Simulation summary

DFT-PBE gives HfZrIrP in Pm a formation energy of -1.08 eV/atom. DFT-PBE gives ordered Rb0.5Na1.5O in P6/mmm, no. 191 a formation energy of -0.91 eV/atom. PET-MAD-S 1.6 (machine-learned potential) predicts that ZrGa in Pnma, no. 62 has a formation energy of -0.74 eV/atom. DFT-PBE predicts that Ti3VNi2 in Fd-3m has a formation energy of -0.24 eV/atom. MACE-MPA-0 (machine-learned potential) predicts that SrAl2NbO6 in P4/mmm, no. 123 has a formation energy of -2.66 eV/atom. DFT-PBEsol gives YAlSe3 in P63/mmc a formation energy of -1.24 eV/atom. PET-OMat-S (machine-learned potential) gives Au2Ga2SeTe3 in Fmm2 a formation energy of -0.05 eV/atom. DFT-PBEsol predicts that Y2Ti2O3S3 in P-4m2, no. 115 has a formation energy of -2.27 eV/atom.